DFT results

Q: What does r2SCAN+rVV10 give for a free-standing (101) film of 6 cation layers cut from rutile (P42/mnm) TiO2 (2×1 cell, with 5 HF taken up on each face per 50 Å² cell) (remark: not checked against measurements)?
A: The mean bond length in cation plane 1 from each surface, averaged over both sides is 1.908 Å, the mean bond length in cation plane 2 from each surface, averaged over both sides is 1.952 Å and the mean bond length in cation plane 3 from each surface, averaged over both sides is 1.952 Å.

Q: What does r2SCAN+rVV10 give for a free-standing (100) slab of monoclinic (P21/c) Hf₀.₅Zr₀.₅O₂ with 3 cation layers (plane-by-plane Hf/Zr ordering, uncovered surfaces) (remark: not checked against measurements; it may have no barrier to the lower form; only metastable)?
A: The mean cation–anion bond length in cation layer 1 (numbered from the higher-vacuum-level side) is 2.082 Å, the mean cation–anion bond length in cation layer 2 (numbered from the higher-vacuum-level side) is 2.132 Å and the mean cation–anion bond length in cation layer 3 (numbered from the higher-vacuum-level side) is 2.021 Å.